Calculated properties

| Compound | Symmetry | Functional | Remark | Directional harmonic mean hole mass ⟨1/mh*⟩⁻¹ [m₀] |
|---|---|---|---|---|
| Ba3PCl3 | Pm-3m | DFT-r2SCAN | - | 0.404 |
| KBaAs | F-43m | DFT-r2SCAN | doubtful | 1.274 |